Calculated properties

At the AM05 level, Ag3Ta (Pm-3m) (uniaxial strain ε = -3% along [111]) (remark: doubtful) shows a strain energy per atom of 7.668 meV/atom.
According to HSE06, Ge2O8SiZr (P2/m) has a calculated VBM–CBM gap of 2.93 eV.
At the PBE0@PBE level, HfO8Sn3 (C222) ((001) biaxial strain, ε∥ = -2.25%, ε⊥ = 0) shows a calculated VBM–CBM gap of 5.36 eV.
According to PBE+U, FeInMnO4 (Imma) has a magnetization M of 0.00 μB/atom.
According to PET-OMat-S (machine-learned potential), AgPdSn (I4/mmm) has a B0 of 91 GPa.
At the PET-OMat-S (machine-learned potential) level, CoInNiZr2 (Cmmm) (+0.75% isotropic strain within the (001) plane) shows a strain energy per atom of 0.971 meV/atom and an average in-plane stress (tensile positive) of 1.198 GPa.
According to PBE, Al2CoNi (Cmcm) (-1% isotropic strain within the (001) plane) has a V/N of 11.7 Å³/atom.
At the LDA level, Mo4S5Se3 (P3m1) (remark: doubtful: it includes the strain energy of another functional's geometry) shows an E_form of -1.05 eV per atom.
At the PBEsol level, CSn2 (Imma) shows a density of 6.788 g/cm³, an average nearest-neighbor distance ⟨dNN⟩ of 2.075 Å, a unit-cell parameter a of 2.806 Å, a unit-cell edge length b of 13.79 Å, a lattice constant c of 6.309 Å and a d_avg (Sn site to first-shell neighbours) of 2.332 Å.
At the PBEsol level, Mo3W (C2/m) shows a V/N of 15.4 Å³/atom.
At the PBE level, Co2Ni2SiGe (P-6m2) (at 8 GPa) shows a near-Fermi-level density of states (DOS, window half-width ≈ 0.2 eV) of 0.704 states/eV per atom.
At the PBEsol level, AlAsIn2Sb2 (P3m1) (+1.2% isotropic strain within the (0001) plane) shows an εzz (z normal to the (0001) plane) of -0.713 %.
According to PBE, BiLa2O6Sc (P4/mmm) has a near-Fermi-level density of states (DOS, window half-width ≈ 0.2 eV) of 0.704 states/eV per atom.
According to MACE-MPA-0 (machine-learned potential), Ni2Sb2Sr (P-4m2) has an E_form of -0.13 eV per atom.
At the r2SCAN level, Th2N2BrCl (P21/m) (+1.5% biaxial strain in the (001) plane) shows a V/N of 21.0 Å³/atom.
According to r2SCAN+rVV10, ClLiPY (R3m) has a V/N of 22.1 Å³/atom.